Calculated properties

When a surface Ru atom (bonded to 9 Ru, and to O of the adsorbate; 1.2 Å below the adsorbate-free surface's top heavy atom) beside the adsorbed product of the step MeOH → OMe* + H* (MeOH dissociates at a bond to H) on (2×2)-O_hcp/Ru(0001) at θ_O = 0.25 (θ = 0.99 nm⁻²) is calculated with r2SCAN ΔSCF on r2SCAN+rVV10 geometries (remark: the product may have lower forms), the Ru 3d5/2 binding energy (referenced to the Fermi level, calibrated to one measured line) is 279.69 eV, the ΔBE(Ru 3d5/2) vs. the substrate peak is -0.31 eV, the Ru 3d5/2 core-level shift excluding final-state screening, relative to the same line of the substrate is -0.23 eV and the final-state contribution to the Ru 3d5/2 core-level shift relative to the substrate peak is -0.08 eV.
We ran B3LYP-D4/C-PCM on the intermediate in the aqueous cleavage of the Si-Si bond of Si(SiH3)3-SiH3 (a cluster model of silicon) by acid hydrolysis with H3O⁺ (3 further explicit waters, etchant at 1 mol/L, dissociative path; at this point: with the bond broken and nothing in its place) and found that its r(Si–Si_leaving) is 2.975 Å.
When AlFI3* → AlFI2* + I* over the clean Al-terminated D023-ZrAl3(110) surface is calculated with optB88-vdW//rev-vdW-DF2 (remark: the same calculation in rev-vdW-DF2 missed its lab check), the energy barrier for the surface reaction from the adsorbed initial state is 0.43 eV.
When the La-F pair (LaHf–FO) in monoclinic HfO2 (charge +1, spin 1/2, on the O site with 3 Hf at a mean 2.08 Å, about C1 symmetry, nucleus: O with 1 O at 2.09 Å and 4 Hf at 2.21 to 2.46 Å, 2.09 Å from the atom with the most spin) is calculated with r2SCAN on HSE06 geometries (remark: in a test radical the isotropic part was over 25% off the all-electron value), the Fermi contact hyperfine coupling a_iso of ¹⁷O is -91.8 MHz and the anisotropic ¹⁷O hyperfine coupling constant b (A∥ = a + 2b) is -69.2 MHz.
We ran harmonic transition-state theory on rev-vdW-DF2 on the reaction Ir(cod)(Cp)* + O* → Ir(cod)* + cyclo[CH(O)CHCHCHCH]* on Ir(211) (cod: 1,5-cyclooctadiene) (remark: this method missed its lab check on barriers; an adsorbate's ring lies on the surface, and has nearly left its metal; the saddle is only one stage's, and another may be higher; the barrier may be far too high, as the path may not begin at the reactant's lowest pose; DFT didn't follow the whole path) and found that its log10 of the forward rate coefficient in s⁻¹ per surface site at 200 °C, for unit coverages of the reactants is -16.5, its log10 of the forward rate coefficient in s⁻¹ per surface site at 300 °C, for unit coverages of the reactants is -11.5 and its log10 of the forward rate coefficient in s⁻¹ per surface site at 400 °C, for unit coverages of the reactants is -8.0.
When the gas-phase abstraction Al(CH3)3 + F → Al(CH2)(CH3)2 + HF is calculated with CCSD(T)//ωB97X-D3(BJ), the enthalpy of reaction at 298 K is -158.3 kJ/mol.
We ran ωB97M-V/SMD//B3LYP-D4 on the aqueous cleavage of the Ge-O bond of Ge(GeH3)2(OH)-OGeH3 (a cluster model of germanium's native oxide) by water (+3 explicit H2O, pure H2O, direct, no adduct) (remark: this method missed its lab check) and found that its ΔG of the reactant complex vs. separated reactants (25 °C) is 10.7 kJ/mol, its ΔG‡ relative to separated reactants (Ge-O forming, Ge-O breaking, 2 H transfers, 25 °C) is 94.7 kJ/mol and its ΔG(separated reactants → product complex) at 25 °C is 17.7 kJ/mol.
We ran optB86b-vdW on r2SCAN geometries on Mn diffusion via vacancies in TiRu in #221 (substitutional on the Ti site, paired with V_Ti) (remark: not checked against measurements; may not be converged with the cell's size) and found that its impurity–vacancy binding energy (positive if attractive) is -0.23 eV.
We ran GGA-PBEsol on a kink in the [1-11]-oriented step on the (110) surface of AlRu in #221 (unreconstructed vicinal (10 7 -2) surface, kink spacing 12.0 Å, terrace width 8.9 Å, kink short by 0.5 Al atoms relative to bulk and terraces, mean over Ru atoms with 10 neighbours within 3.09 Å) and found that its outward displacement from the bulk position normal to the vicinal surface is -0.03 Å, its average relative bond-length change Δd/d_bulk is -0.4 % and its mean energy of the filled d states (E_F set to zero) is -1.87 eV.
When bond scission in SiH2Br2* yielding SiHBr2* + H* on hexagonal MoSi2(10-11) terminated by Si atoms is calculated with optB88-vdW//rev-vdW-DF2 (remark: not checked against measurements; the surface itself rearranges; a bond is so stretched that an adsorbate may be little more than its pieces), the reaction energy E_rxn, non-interacting separate adsorbates is -0.92 eV.
We ran r2SCAN-D4//ωB97X-D3(BJ) on the gas-phase ion-pair formation e⁻ + Zr(NMe2)3(OSiH3) → Zr(NMe2)3⁺ + SiH3O⁻ + e⁻ (remark: not checked against measurements) and found that its thermochemical reaction threshold ΔE(0 K) is 7.70 eV.
We ran optB86b-vdW on r2SCAN geometries on a substitutional Sc impurity at the W site (ScW) in WN in #221 (element-rich limits at μ_i = μ_i(pure element) or where a vacancy formation energy reaches zero, other compounds neglected) (remark: not checked against measurements) and found that its heat of solution of bulk scandium at the W-rich limit is -0.74 eV and its heat of solution of bulk scandium at the N-rich limit is -1.83 eV.
When the Mg-C pair (MgAl–CAl) in α-Al2O3 (charge +2, spin 1, about C1 symmetry, nucleus: C with 3 O at 1.29 to 1.30 Å, part of the defect, 2.83 Å from the atom with the most spin) is calculated with r2SCAN on HSE06 geometries (remark: in a test radical the isotropic part was over 25% off the all-electron value), the ¹³C isotropic hyperfine parameter a_iso is 0.02 MHz and the axial component b of the carbon-13 hyperfine tensor (A∥ = a + 2b) is 0.52 MHz.
When the Zr-Al pair (ZrY–AlY) in cubic Y2O3 in #206 (defect charge 0, S = 1/2, Y positions (6 × O, d_avg = 2.28 Å) and (6 × O, d_avg = 2.28 Å), ~C1 point symmetry) is calculated with DD-PBE0 on HSE06 geometries, the integrated spin density summed over all Al sites is 0.01 electrons, the integrated spin density summed over all O sites is 0.38 electrons, the integrated spin density summed over all Y sites is 0.62 electrons and the integrated spin density summed over all Zr sites is 0.00 electrons.
We ran transition-state theory on r2SCAN+rVV10 with PBEsol's prefactor on one Pt adatom at the A step of Zr(0001), the step with a square microfacet (remark: this method missed its lab check on barriers; the slab's magnetism may be an artefact) and found that its hop frequency per pathway on the terrace at 25 °C is 1.3e+06 s⁻¹, its hop frequency per pathway on the terrace at 100 °C is 2.4e+07 s⁻¹, its hop frequency per pathway on the terrace at 250 °C is 6.3e+08 s⁻¹ and its hop frequency per pathway on the terrace at 400 °C is 3.9e+09 s⁻¹.
When an O atom (bonded to 4 Zn; 2.82 Å from the defect) at interstitial H (charge -1; as a hydroxyl; nearest metals Zn at 2.2 Å, Zn at 2.3 Å, Zn at 2.4 Å, Zn at 2.4 Å and Zn at 2.5 Å) in amorphous In-Zn oxide (In:Zn = 1:5) is calculated with HSE06 on r2SCAN geometries (remark: such values missed their lab check; a learned potential made the glass; metals trap two of the electrons, and in HSE06 such forms are almost never as stable as charge +1; includes a lasting rearrangement of the glass), the ¹⁷O NMR quadrupolar coupling parameter C_Q is -2.98 MHz.
When interstitial Au in 1T-HfS2 in P-3m1 is calculated with r2SCAN+rVV10 (remark: the spin is unsure; a lower state may be missing), the no. of unpaired electrons for defect charge +3 is 0.0, the no. of unpaired electrons for defect charge +2 is 1, the no. of unpaired electrons for defect charge +1 is 0.0 and the Au local moment for q = +2 (PAW sphere) is 0.26 μB.
We ran transition-state theory on RPBE with r2SCAN+rVV10's prefactor on one Al adatom at the A step of Re(0001), the step with a square microfacet (remark: the same calculation in r2SCAN+rVV10 missed its lab check on barriers) and found that its hop frequency per pathway on the terrace at 25 °C is 2.9e+10 s⁻¹ and its hop frequency per pathway on the terrace at 100 °C is 7.4e+10 s⁻¹.
When an O atom (bonded to 5 Zn; 2.87 Å from the defect) at an O vacancy (charge 0; the missing O was bonded to 4 Zn; nearest metals Zn at 1.5 Å, Zn at 1.7 Å, Zn at 2.4 Å, Zn at 2.9 Å and Zn at 3.0 Å) in a-GaZnO (Ga:Zn = 1:5) is calculated with LAK on r2SCAN geometries (remark: such values missed their lab check; a learned potential made the glass; includes a lasting rearrangement of the glass), the ¹⁷O NMR quadrupolar coupling parameter C_Q is -3.03 MHz.
We ran harmonic transition-state theory on RPBE//rev-vdW-DF2 on MoO2Br2(ads) → MoO2Br(ads) + Br(ads) on Mo(110) at a CO precoverage of 10.7 nm⁻² (in-plane cell area 1.12 nm²) (remark: the saddle has no imaginary mode on a rigid slab; any barrier to entering the layer is left out; may be too fast, as any rise to the separated fragments isn't counted) and found that its log10 of the reactive uptake coefficient at 300 °C, excluding site blocking by the layer is -32.0.
We ran transition-state theory with Eckart tunneling on PW6B95-D3(BJ)//ωB97X-D3(BJ) on the protonolysis reaction ZrCl4(g) + HBr(g) → ZrBrCl3(g) + HCl(g) (remark: the same calculation in ωB97M-V missed its lab check on rates) and found that its log₁₀ of the rate coefficient in cm³ molecule⁻¹ s⁻¹ at 100 °C in the high-pressure limit is -16.2, its log₁₀ of the rate coefficient in cm³ molecule⁻¹ s⁻¹ at 200 °C in the high-pressure limit is -15.4, its log₁₀ of the rate coefficient in cm³ molecule⁻¹ s⁻¹ at 300 °C in the high-pressure limit is -14.9 and its log₁₀ of the rate coefficient in cm³ molecule⁻¹ s⁻¹ at 400 °C in the high-pressure limit is -14.5.
We ran HSE06 (relaxed in HSE06) on interstitial hydrogen in amorphous indium tin zinc oxide (In:Sn:Zn = 4:1:1) (averaged over sites) (remark: a learned potential made the glass; not checked against measurements) and found that its minimum activation energy for a single proton jump to another O, charge state +1 is 0.57 eV.
When a Rh interstitial (Rh_{i}) in beta-Si3N4 (charge -2, spin 1/2, about C3h symmetry, nucleus: Si with 4 N at 1.73 to 1.75 Å, 3.08 Å from the atom with the most spin, mean of 6 alike) is calculated with PBEsol on HSE06 geometries (remark: this charge is never the stable one), the spin density integrated over the atom's Voronoi cell is 0.004 electrons.
When gaseous Co(OH) (name: hydroxocobalt) is calculated with binary-encounter-Bethe (BEB) theory on Hartree-Fock orbitals with an ωB97M-V threshold (remark: not checked against measurements; its ionization threshold is unsure; spin-contaminated), the Maxwellian EII rate coefficient at kT_e = 2 eV is 4e-16 m³/s.